Computed values

According to DD-PBE0 on HSE06 geometries, S on O's site in bixbyite In2O3 [Ia-3] (charge +3, spin 1/2, about C1 symmetry) (remark: this charge is never the stable one) has a net spin on all the In atoms of 0.01 electrons, a net spin on all the O atoms of 0.54 electrons and a net spin on all the S atoms of 0.45 electrons. According to r2SCAN on HSE06 geometries, the indium–tin complex (In_Si–Sn_Si) in Si (q = 0, S = 1/2, approximately C_3v symmetry) has a net spin on all the In atoms of 0.13 electrons, a net spin on all the Si atoms of 0.64 electrons and a net spin on all the Sn atoms of 0.23 electrons. According to PBEsol on HSE06 geometries, the indium–vacancy complex (In_Zn–V_Zn) in ZnO (q = 0, S = 1/2, approximately C1 symmetry) has a net spin on all the In atoms of 0.00 electrons, a net spin on all the O atoms of 0.87 electrons and a net spin on all the Zn atoms of 0.13 electrons. According to HSE06, an indium interstitial (Inᵢ) in InP (+2 charge state, S = 1/2, nearly tetrahedral (Td) symmetry) has a net spin on all the In atoms of 0.57 electrons and a net spin on all the P atoms of 0.43 electrons.